Simulation summary

plutonium monosulphide (PuS) (P6<sub>3</sub>/mmc, No. 194), wurtzite-type initial configuration by DFT-LDA => electronic DOS in a window of about ±0.2 eV centered on the Fermi energy 3.279 states/eV per atom, ⟨v<sub>F</sub>⟩ 0.729 10⁵ m/s, degree of spin polarisation around E<sub>F</sub> 89.41 %, largest on-site spin moment 5.350 μB
ordered ScP<sub>0.5</sub>As<sub>0.5</sub> (P6<sub>3</sub>/mmc, No. 194) by GGA-PBEsol => atomic volume 19 Å3/atom
BaSrTi2O6 (Fm-3m) by GGA-PBEsol => enthalpy of formation -3.2 eV per atom
ordered CdSe<sub>0.5</sub>Te<sub>0.5</sub> (P3m1, No. 156), +4.5% [0001]/[11-20] shear strain by r²SCAN => strain energy per atom 2.405 meV atom⁻¹, stress in shear 0.535 GPa